According to r2SCAN ΔSCF on r2SCAN+rVV10 geometries, a surface Ti atom (bonded to 8 Si, and to O of the adsorbate; 0.1 Å above the adsorbate-free surface's top heavy atom; one of 2 alike) beside intact adsorbed MoO2Cl2 on bare C54-TiSi2(001) (coverage 0.64 per nm²) (remark: its lab check passed, but had no case like this; the thin slab distorts; the surface is metastable, as it has a lower form; partly dissociated, with a bond stretched by over 18%; at best metastable, as a reacted form is lower) has a ΔE$_B$(Ti 2p3/2) relative to the substrate line of 0.82 eV, a Ti 2p3/2 CLS in the initial-state approximation, relative to the substrate peak of 0.95 eV and a screening component of the substrate-referenced titanium 2p3/2 binding-energy shift of -0.13 eV.

At the RPBE ΔSCF on r2SCAN+rVV10 geometries level, a surface Ti atom (bonded to 5 N, and to N of the adsorbate; 0.1 Å below the adsorbate-free surface's top heavy atom; one of 2 alike) beside intact adsorbed SiH(NMe2)3 on bare TiN(100) (coverage 0.86 per nm²) (remark: its lab check passed, but had no case like this) shows a ΔE$_B$(Ti 2p3/2) relative to the substrate line of -0.01 eV.